With DFT (PBEsol), we obtain for antiperovskite Ca3NBi (space group Pm-3m) a hole mass (harmonic mean over directions) of 0.113 m_e, a shear modulus (Hill average) of 50.73 GPa, a Young's modulus (Hill average) of 118.3 GPa, an elastic constant C11 of 125.5 GPa, an elastic constant C12 of 25.91 GPa and an elastic constant C44 of 51.35 GPa.